DFT results

- Cu3WTe4 (P-43m): r2SCAN+rVV10 W magnetic moment 0.53 Bohr magnetons
- Au3O4 (gold oxide) (No. 14): r²SCAN shortest Au–O distance 2.02 angstrom
- SbO2F (No. 15), Mössbauer hyperfine parameters of 121Sb: r²SCAN Sb IS vs. InSb 7.85 mm/s, quadrupolar coupling constant at the Sb nucleus -16.24 mm/s, Vzz at the Sb nucleus 37.0 ×10²¹ V/m², EFG asymmetry parameter η at the Sb site 0.05
- C30H28N2NiS4 (No. 2): r2SCAN + spin-orbit coupling magnitude of the valence-band spin splitting 0.00 meV, spin-splitting coefficient αVB 0.00 eV Å, spin splitting of the conduction band 0.00 meV, CB spin-splitting coefficient α 0.00 eV Å
- Ta4CoSi (tantalum cobalt silicide) (No. 124): r²SCAN absolute value of eQV_zz/h at the cobalt nucleus 27.0 MHz, highest NQR transition frequency for Co 5.79 MHz, Vzz at the Si nucleus 3.59 ×10²¹ V/m², EFG asymmetry parameter η at the Si site 0.00
- Y-Sc-Mg-Pd compound YScMg2Pd4 (No. 166): r²SCAN Fermi-level DOS projected onto Y 4d orbitals (per eV per Y atom) 0.85, Fermi-level DOS projected onto Sc 3d orbitals (per eV per Sc atom) 0.87, Fermi-level DOS projected onto Pd 4d orbitals (per eV per Pd atom) 0.16
- Mg-Ti-In compound MgTiIn (No. 59): r²SCAN formation energy from the elements -0.13 eV/atom
- KMnAuS2 (potassium manganese gold sulfide) (No. 67): r2SCAN+rVV10 mean atomic volume 22.8 Å³/atom
- BaVOF5 (No. 57): r²SCAN mean atomic volume 15.0 Å³/atom
- Sr-Mg-Pd compound SrMgPd (No. 189): r²SCAN absolute value of eQV_zz/h at the magnesium nucleus 3.19 MHz, highest NQR transition frequency for Mg 0.895 MHz
- La4Se5S (No. 71): r2SCAN+rVV10 Vzz at the S nucleus -1.58 ×10²¹ V/m², EFG asymmetry parameter η at the S site 0.42, absolute value of eQV_zz/h at the sulfur nucleus 2.66 MHz, highest NQR transition frequency for S 1.37 MHz
- Fe2HfSb (iron hafnium antimonide) (No. 225): r²SCAN magnitude of the Fe spin magnetic moment with spin-orbit coupling 1.69 Bohr magnetons
- Sr-Ni-Ir-Ga compound SrNi2IrGa4 (No. 166): r²SCAN shortest Ni–Ga distance 2.44 angstrom, shortest Ir–Ga distance 2.57 angstrom, shortest Sr–Ga distance 3.20 angstrom
- FeSc4Br5 (P42/nnm): r2SCAN+rVV10 shortest Fe–Sc distance 2.43 angstrom, shortest Sc–Br distance 2.73 angstrom
- BaRh2P2 (barium rhodium phosphide) (No. 139): r²SCAN interband contribution to ε2 at 0.5 eV 21, interband contribution to ε2 at 0.75 eV 14, interband contribution to ε2 at 1 eV 15, interband contribution to ε2 at 1.25 eV 16, interband contribution to ε2 at 1.5 eV 12, interband contribution to ε2 at 2 eV 9.0
- TlFe2PdCl8 (thallium iron palladium chloride) (No. 12): r2SCAN+U+rVV10 maximum spin moment within an atomic sphere 3.82 Bohr magnetons
- Hf6RuN (P-1): r²SCAN shortest Hf–N distance 2.16 angstrom, shortest Hf–Ru distance 2.57 angstrom
- Na2NpGeO6 (No. 84): r²SCAN C11 131 GPa, C12 49.2 GPa, C13 41.4 GPa, C33 90.3 GPa, C44 1.1 GPa, C66 53.4 GPa
- Ca5SnS6 (calcium tin sulfide) (No. 12): r²SCAN shear modulus G 38.9 GPa, Young's modulus (Y) 96.3 GPa, Poisson's coefficient ν 0.24, mass per unit volume 3.01 g/cm3, bulk modulus B 60.8 GPa, universal anisotropy index A^U 0.46
- CaSiB (No. 187): r²SCAN mean atomic volume 15.9 Å³/atom
- Ni5GeSb (P4/mmm): r²SCAN spectral width of the indefinite-permittivity range 0.00 eV, avg. Im ε_inter for λ from 800 to 2500 nm 46
- Ca8Ga2Al (Immm): r²SCAN shortest Ca–Ga distance 3.19 angstrom, nearest-neighbour spacing d(Ca–Ca) 3.25 angstrom, shortest Ca–Al distance 3.41 angstrom
- Mn2VTe4 (C2/m): r²SCAN net magnetic moment μ 1.57 μ_B/atom
- Sc-Ni compound Sc5Ni (No. 12): r²SCAN B0 64 GPa
- Rb2H(BH4) (No. 44): r²SCAN mean atomic volume 16.1 Å³/atom
- Ti6IrC4 (titanium iridium carbide) (No. 63): r²SCAN ρλ along the worst axis 44.4 ×10⁻¹⁶ Ω m²
- Sr3Fe2ZrO9 (strontium iron zirconium oxide) (No. 164): r2SCAN+U saturation magnetisation μ_0M_s 0.51 T, P(EF) 100 %
- CaTiV(PO4)3 (No. 9): r2SCAN+U electron effective mass at 4° from the normal to the ab plane 16 mₑ, electron effective mass at 4° from the a axis 22 mₑ, me* along b 38 mₑ
- VCrIrSi (vanadium chromium iridium silicide) (No. 216): r²SCAN interband contribution to ε2 at 3 eV 18, interband contribution to ε2 at 5 eV 11
- SrRh2Sb (strontium rhodium antimonide) (No. 166): r²SCAN Vzz at the Sr nucleus -9.52 ×10²¹ V/m², EFG asymmetry parameter η at the Sr site 0.00, absolute value of eQV_zz/h at the strontium nucleus 70.2 MHz, highest NQR transition frequency for Sr 11.7 MHz, Vzz at the Rh nucleus 5.04 ×10²¹ V/m², EFG asymmetry parameter η at the Rh site 0.00
- Ca2MnTe3 (calcium manganese telluride) (No. 63): r2SCAN+rVV10 shear modulus G 12.0 GPa, Young's modulus (Y) 31.8 GPa, Poisson's coefficient ν 0.33, mass per unit volume 4.69 g/cm3, bulk modulus B 30.2 GPa, universal anisotropy index A^U 7.7
- Rb3Ce2YSe6 (rubidium cerium yttrium selenide) (No. 12): r2SCAN+rVV10 electron density-of-states effective mass 9.7 mₑ, effective DOS Nc (T = 300 K) 7.5e+20 cm⁻³, E(next same-spin CB) − E(lowest CB) 0.00 eV, hole density-of-states effective mass 32 mₑ, valence band effective density of states Nv at room temperature 4.5e+21 cm⁻³, energy offset ΔE to the next same-spin valence band 1.51 eV